DFT results

When one impact of a neutral 25 eV Ar atom on Si(100)-(2×1), with one Cl on each dimer atom, after 3.4 exchanges per nm² of Cl for F (incident along the normal, aimed at a point 0.1 Å from the highest Si atom, on a line that passes 0.58 Å from F 1.5 Å above the top and 0.10 Å from Si at the top, slab at 0 K) is calculated with r²SCAN molecular dynamics (remark: one trajectory, not a mean), the Ar projectile depth at deepest penetration (from the topmost host atom, positive downward) is -0.79 angstrom, the r_min(projectile–Cl) over the trajectory is 2.55 angstrom, the r_min(projectile–F) over the trajectory is 1.58 angstrom, the r_min(projectile–Si) over the trajectory is 2.31 angstrom, the maximum E_recoil over all Si atoms of the slab is 7.01 eV and the maximum E_recoil over all Cl atoms of the slab is 1.45 eV.